DFT results

PET-OMat-S (machine-learned potential) predicts that the (101) surface of Ti4CrGe3 (I4/mcm) (8.8 Å film) has an E_surf of 1.74 J/m^2.
DFT (PBEsol) predicts that the (0001) surface of Ga3Bi (P63/mmc) (9.2 Å film) has an E_surf of 0.50 J/m^2.
PET-OMat-S (machine-learned potential) predicts that the (101) face of In4AuPd (#123) (t_film = 14.9 Å) has an E_surf of 0.53 J/m^2.
PET-MAD-S 1.6 (machine-learned potential) predicts that the (100) surface of SrAu5Zn (I-4m2) (10.7 Å film) has an E_surf of 0.93 J/m^2.
HISS predicts that the (10-10) face of AcOH (#166) (t_film = 6.0 Å) (remark: doubtful: it includes the strain energy of another functional's geometry) has an E_surf of 1.16 J/m^2.
WC predicts that the (001) face of TiCeGe (#139) (t_film = 7.9 Å) (remark: doubtful: it includes the strain energy of another functional's geometry) has an E_surf of 0.84 J/m^2.
hybrid DFT (HSE06) predicts that the (10-10) face of Pt3GeBi5 (#157) (t_film = 11.4 Å) (remark: doubtful: it includes the strain energy of another functional's geometry) has an E_surf of 0.63 J/m^2.
PET-MAD-S 1.6 (machine-learned potential) gives the (100) face of ordered Cs0.6Rb0.4I (#12) (t_film = 22.9 Å) an E_surf of 0.24 J/m^2.
DFT (r2SCAN) predicts that the (110) face of Al2IrCr (#225) (t_film = 8.5 Å) has an E_surf of 1.79 J/m^2.
PET-MAD-S 1.6 (machine-learned potential) predicts that the (111) face of RhIr3 (#221) (t_film = 4.4 Å) has an E_surf of 2.50 J/m^2.
HSE12 gives the (101) face of GaPdRhBa2 (#129) (t_film = 8.5 Å) (remark: doubtful: it includes the strain energy of another functional's geometry) an E_surf of 0.68 J/m^2.
hybrid DFT (HSE06) gives the (001) surface of CeRuSn (C2/m) (9.6 Å film) (remark: doubtful: it includes the strain energy of another functional's geometry) an E_surf of 1.15 J/m^2.
HISS predicts that the (001) face of SnZrO4 (#15) (t_film = 7.6 Å) (remark: doubtful: it includes the strain energy of another functional's geometry) has an E_surf of 1.34 J/m^2.
DFT (LDA) gives the (110) face of Ag4Zr (#87) (t_film = 13.9 Å) (remark: doubtful: it includes the strain energy of another functional's geometry) an E_surf of 1.77 J/m^2.
hybrid DFT (HSE06) predicts that the (110) surface of SrY2Te4 (Cmcm) (8.3 Å film) has an E_surf of 0.42 J/m^2.
DFT (PBEsol) predicts that the (11-20) face of VB3 (#166) (t_film = 4.4 Å) has an E_surf of 3.45 J/m^2.
DFT (PBEsol) predicts that the (001) face of Pd4ScAs2 (#136) (t_film = 6.0 Å) has an E_surf of 1.35 J/m^2.
MS-B86bl gives the (110) surface of MnAgAl2 (P4/mmm) (7.9 Å film) (remark: doubtful: it includes the strain energy of another functional's geometry) an E_surf of 1.40 J/m^2.
DFT (PBEsol) gives the (100) face of Bi2AuY (#129) (t_film = 9.2 Å) an E_surf of 0.76 J/m^2.
HSEsol predicts that the (001) surface of Ag3TeS3 (P21/m) (8.1 Å film) (remark: doubtful: it includes the strain energy of another functional's geometry) has an E_surf of 0.34 J/m^2.
DFT (r2SCAN) gives the (11-20) face of NbTa2VC4 (#166) (t_film = 6.2 Å) an E_surf of 3.34 J/m^2.
DFT (PBEsol) gives the (001) face of Co2Ge (#129) (t_film = 5.8 Å) an E_surf of 1.32 J/m^2.
r2SCAN+SOC gives the (010) face of WTi2 (#11) (t_film = 8.9 Å) (remark: doubtful: it includes the strain energy of another functional's geometry) an E_surf of 2.23 J/m^2.
hybrid DFT (HSE06) gives the (110) surface of VPt3Zn2 (P4/mmm) (7.8 Å film) (remark: doubtful: it includes the strain energy of another functional's geometry) an E_surf of 2.04 J/m^2.